| compound | space group | system | method | result |
|---|---|---|---|---|
| AlIn2As3 | P3m1 | uniaxially strained by -2% along [1-100] | PBEsol | length of lattice vector a 4.149 Å; c 10.33 Å; volumetric mass density 5.118 g/cc; avg. NN distance rNN 2.529 Å; min. In–1NN distance 2.588 Å; largest In–ligand distance in the first coordination shell 2.636 Å |
| ordered W0.375Mo0.625N | P-3m1 | - | r2SCAN | length of lattice vector a 2.850 Å; c 22.96 Å; volumetric mass density 11.75 g/cc; avg. NN distance rNN 2.158 Å; min. Mo–1NN distance 2.146 Å; largest Mo–ligand distance in the first coordination shell 2.255 Å |